{"compound": "zinc-blende BAs", "system": "Cu diffusing interstitially, singly positive", "method": "CCSD(T) embedded in RPA+", "remark": "The region's orbitals weren't clearly set apart from the rest in both structures, so the two regions may not be alike; this method missed its lab check", "E_mig for diffusion in three dimensions [eV]": 0.98}
{"compound": "HfO2", "system": "F migration by the interstitial mechanism, monoclinic, charge -1", "method": "RPA+ on r2SCAN's orbitals", "remark": "this method missed its lab check", "barrier height for (1 0 0) in-plane migration [eV]": 1.65}
{"compound": "Ge", "system": "S migration by the interstitial mechanism, diamond-cubic, charge 0", "method": "RPA+ on r2SCAN's orbitals", "E_mig for diffusion in three dimensions [eV]": 1.44}
{"compound": "anatase TiO2", "system": "Ni diffusing interstitially, doubly positive, unpaired electrons: 2", "method": "CCSD(T) embedded in RPA+", "remark": "this method missed its lab check", "E_mig for diffusion in three dimensions [eV]": 0.70}
{"compound": "Al2O3", "space_group": "C2/m", "system": "Ge migration by the vacancy mechanism, θ-phase, on Al's site, paired with a vacancy of Al, charge -2", "method": "HSE06", "barrier to migration in the [0 1 0] direction [eV]": 3.17, "highest saddle-point energy for solute jumps [eV]": 3.17}
{"compound": "Ga2Ca2O5", "space_group": "Ima2, #46", "system": "vacancy-mediated Ca self-diffusion, ion charge: 2, path: the easiest", "method": "r2SCAN on a learned potential's paths", "activation barrier for hopping [eV]": 1.77}
{"compound": "BeO", "space_group": "P63mc", "system": "Cu migration by the interstitial mechanism, wurtzite, charge 0, unpaired electrons: 1", "method": "r2SCAN", "migration energy for two-dimensional diffusion in the (0 0 1) plane [eV]": 0.68, "migration barrier ΔEm in all three dimensions (upper limit) [eV]": 1.24}
{"compound": "GeO2", "space_group": "P42/mnm", "system": "Ti migration by the interstitial mechanism, rutile, charge +2", "method": "HSE06", "remark": "At the highest saddle the closed shell isn't the lowest electronic state", "barrier to migration in the [0 0 1] direction [eV]": 2.24}
{"compound": "ordered ferroelectric ZrHfO4", "system": "Ag diffusing interstitially, doubly positive, unpaired electrons: 1", "method": "r2SCAN", "barrier to migration in the [1 0 0] direction [eV]": 1.55, "upper-bound estimate of the (0 1 0) in-plane migration energy barrier [eV]": 1.64, "migration barrier ΔEm in all three dimensions (upper limit) [eV]": 2.63}
{"compound": "wurtzite GaN", "system": "Ru diffusing interstitially, doubly positive", "method": "RPA+ on HSE06's orbitals", "remark": "At the highest saddle the closed shell isn't the lowest electronic state; If the spin changes on the way, to 2 unpaired electrons, the barrier in r2SCAN could be as low as 2.25 eV; If the spin changes on the way, to 2 unpaired electrons, the barrier in HSE06 could be as low as 2.46 eV; this method missed its lab check", "barrier height for (0 0 1) in-plane migration [eV]": 2.78}
{"compound": "3C-SiC", "system": "diffusion of Si-site S via Si vacancies, net charge 0, unpaired electrons: 2", "method": "r2SCAN", "barrier to long-range migration in three dimensions [eV]": 4.61, "highest saddle-point energy for solute jumps [eV]": 1.34}
{"compound": "wurtzite ZnO", "system": "vacancy-mediated Zn self-diffusion, doubly negative", "method": "RPA+ on HSE06's orbitals", "remark": "not checked against measurements", "hopping barrier ΔEm for the second-shortest site-to-site jump (3.24 Å) [eV]": 1.07}